Computed values

unsupported (101̄0) slab of corundum-type α-Al₂O₃ (space group R3̄c) containing 12 cation layers, Miller indices refer to a 4.8 × 4.8 × 13.0 Å cell, 2 O per 62 Å² cell on each surface replaced by 2 Cl each; r2SCAN+rVV10 (remark: not checked against measurements); surface stress component parallel to the 4.75 Å lattice vector (positive = tensile): 0.33 N/m; surface stress ⊥ 4.75 Å cell edge (+ tensile, − compressive): -2.01 N/m; absolute shear surface stress along the 4.75 Å lattice vector: 0.00 N/m